DFT results

HSE06 run on Li2PbGeS3Se (No. 8), +2% (010) biaxial strain finished: theoretical bandgap energy = 2.7 eV
PBEsol run on RbNaLi2S2 (No. 99) finished: theoretical bandgap energy = 2.4 eV
HSE06 run on HfNb2Pt (No. 131) finished: theoretical bandgap energy = 0.0 eV
GW (G₀W₀@r2SCAN) run on SnSi2 (I-4m2), +2% biaxial strain in the (001) plane finished: theoretical bandgap energy = 0.6 eV